DFT results

Task: estimate the PET-MAD-S 1.6 (machine-learned potential) result for CsCl-type InPd (-1.5% [001] uniaxial strain) (remark: without LO-TO splitting).
Answer: highest-frequency Γ mode without LO–TO splitting 134 1/cm